Crystal, Symmetry, Functional, Result
intermetallic YNi₂Zn₅, #71, DFT (r2SCAN), Re εr at 633 nm wavelength -10; imaginary permittivity ε″ at 633 nm 13
intermetallic Ca₂La₃Rh₂, #12, DFT (r2SCAN), average Bader volume of Ca 18.8 Å³; average Bader volume of La 33.5 Å³; average Bader volume of Rh 37.5 Å³
K2NpSnS4, P2/m, r2SCAN+rVV10 shifted to the HSE06 gap, refractive index at 589 nm at 29° to the c axis 2.39; refractive index at 589 nm for light polarized along b 2.62; index of refraction at 589 nm along a principal axis tilted 11° from a 2.80
Sr₄AlSb₄ (strontium aluminum antimonide), #137, r2SCAN+rVV10, D(EF) 0.53 per eV per atom